Simulation summary

Compound, Space group, Case, Method, Remark, Result
wurtzite-structure AlN with 8.33% of its cation sites occupied by Fe, -, "unstressed, disorder represented by a single Al₄₄Fe₄N₄₈ quasirandom cell", r2SCAN+rVV10, -, longitudinal sound speed along c at open circuit 10.71 km/s
the reaction Ti(CH3CH(CH3)O)4* → Ti(CH3CH(CH3)O)3(CH3C(CH3)O)* + H* on Si-terminated C54-TiSi2(111) precovered with 3.3 N(CH3)2 per nm², -, 1.82 nm² cell, rev-vdW-DF2, this method missed its lab check on clean surfaces' barriers, activation barrier from the adsorbed reactant 1.77 eV; energy of the transition state relative to the gas-phase reactant 0.91 eV
o-HfO₂, No. 29, "Mg-for-Hf substitution, charge -1, spin 1/2, about C1 symmetry, nucleus: Hf with 7 O at 2.02 to 2.26 Å, 2.26 Å from the atom with the most spin", PBEsol on HSE06 geometries, this charge is never the stable one; the electron may be partly the host's own, net spin on the atom (in its Voronoi cell) -0.009 electrons
2×1-reconstructed Si(100) surface with each dimer atom capped by a single hydrogen atom, -, "reaction Si-H* + Al(NMe2)3 → Si-Al(NMe2)2* + HNMe2 (ligand exchange on a hydrogen-ended surface), 1.18 nm² supercell", RPBE//r2SCAN+rVV10, not checked against measurements, "adsorption energy before reaction (negative if bound) 0.49 eV; reaction energy (from the separated reactants to the separated products) 0.47 eV; reaction energy (from the separated reactants to the adsorbed products, before desorption) 0.00 eV; desorption energy of the gaseous product 0.47 eV"
"europium-doped ZrO₂ in the polar Pca2_1 phase, Eu on 12.5% of cation sites with compensating V_O on 3.12% of O sites", -, "unstressed, disorder represented by a single Zr₂₈Eu₄O₆₂ quasirandom cell", HSE06 on r2SCAN+rVV10 geometries, not checked against measurements; a more distorted form of the stress-free polar phase is lower; 4f levels left out, computed band gap (counting any defect levels) 5.0 eV
amorphous In-Ga oxide (In:Ga = 1:2), -, "Ga atom (neighbours O at 1.86, 1.93, 2.05 and 2.11 Å; H at 1.56 Å; nearest metal Ga at 3.02 Å; 1.56 Å from the defect) at an O vacancy holding one H (charge -1; as H on metal; the missing O was bonded to 1 In and 2 Ga; nearest metals Ga at 1.6 Å, In at 1.7 Å, Ga at 2.1 Å, Ga at 3.2 Å and Ga at 3.8 Å)", r²SCAN, "not checked against measurements; a learned potential made the glass; metals trap two of the electrons, and in HSE06 such forms are almost never as stable as charge +1; without the cell's charged background, about 0.2 eV higher per unit of positive charge; with the core hole its sign may differ", initial-state Ga 1s binding-energy shift (relative to its element's mean in the defect-free film) -0.23 eV; initial-state Ga 1s binding-energy shift (relative to the same atom without the defect) -0.14 eV
amorphous In-Ga-Zn oxide (In:Ga:Zn = 5:1:3), -, "O atom (bonded to 4 In; 2.78 Å from the defect) (the higher in coupling of 2 such) at an O vacancy (charge 0; the missing O was bonded to 4 In; nearest metals In at 1.8 Å, In at 1.9 Å, In at 1.9 Å, In at 3.6 Å and In at 3.7 Å)", r²SCAN, such values missed their lab check; a learned potential made the glass, quadrupole coupling C_Q of ¹⁷O 2.30 MHz; field-gradient asymmetry η 0.40
"Zn₂SnO₄ (P₄₁₂₂) with Al replacing 12.5% of the Zn atoms, i.e. 3.1×10²¹ Al atoms per cm³", -, "uncharged dopants in a regular array, each next to 6 oxygen atoms, r2SCAN lattice as before doping, SOC ignored", LAK on r2SCAN geometries, not checked against measurements, Fermi level above the conduction band edge 1.840 eV
transition state of the gas-phase reaction MoH2Cp2 + Si(OCH3)(OSiH3)3 → MoH(CH3O)Cp2 + SiH(OSiH3)3, -, singlet path; second reactant: a molecular model of a methoxy group; surface modeled: silica, ωB97X-D3(BJ), -, Si-H distance (forming bond) 1.56 Å; Si-H Mayer bond order (forming bond) 0.72
the gas-phase abstraction IrH(PF3)4 + CH3 → Ir(PF3)4 + CH4, -, -, transition-state theory with Eckart tunneling on PW6B95-D3(BJ)//ωB97X-D3(BJ), "not checked against measurements; overstated, as the saddle lies below the reactants; strong spin-orbit coupling is left out", "log10 of the rate constant in cm³ molecule⁻¹ s⁻¹ (100 °C, high-pressure limit) -12.7; log10 of the rate constant in cm³ molecule⁻¹ s⁻¹ (200 °C, high-pressure limit) -12.8; log10 of the rate constant in cm³ molecule⁻¹ s⁻¹ (300 °C, high-pressure limit) -12.9; log10 of the rate constant in cm³ molecule⁻¹ s⁻¹ (400 °C, high-pressure limit) -12.9"
hydroxyl-covered anatase TiO₂(001) with a terminal OH density of 4.7 × 10¹⁴ cm⁻², -, "surface Ti atom (bonded to 5 O, and to O of the adsorbate; 1.5 Å below the adsorbate-free surface's top heavy atom) beside adsorbed atomic O, θ = 0.78 nm⁻²", HSE06 ΔSCF on r2SCAN+rVV10 geometries, "the real surface's full reconstruction is left out; its calibration, in a metal, may not carry over; a bond of the surface opens; less sure for a transition metal in a compound", "core-level Ti 2p3/2 binding energy (from the vacuum level of the adsorbate-free surface, calibrated to one measured line) 463.37 eV"
adsorbate-free ZrN(100), -, "ordered monolayer of the thiol C8H18S (R-SH → RS* + ½ H2, R = octyl), coverage 4.77 molecules nm⁻², 1 per surface cell", rev-vdW-DF2, -, number of gauche bonds in the tails 0 per cell; mean number of bonds to the surface 2 per molecule; mean bond length from the molecule's S to the surface's Zr 2.73 Å